AuCuFe₂Ni₂ (space group Pm), neutral Au vacancy, 36-atom supercell, elemental reference states / PET-OMat-S (machine-learned potential) / defect formation energy: 0.91 eV
half-Heusler CuMgSn, neutral Sn vacancy, 24-atom supercell, elemental reference states / GGA-PBEsol (remark: doubtful) / defect formation energy: 2.44 eV
Au₂Cd₃Ni₃ (space group Pmmm), neutral Cd vacancy (next to 4 Au, 4 Cd and 4 Ni), 32-atom supercell, elemental reference states / r2SCAN+rVV10 (remark: doubtful: it includes the strain energy of another functional's geometry) / defect formation energy: 1.24 eV
Ga₃InSSe₃ (space group P3m1), neutral S vacancy, +2% biaxial strain in the (0001) plane of the ordered structure, 32-atom supercell, referenced to the pure elements / PBE+D4 (remark: doubtful: it includes the strain energy of another functional's geometry) / defect formation energy: 3.56 eV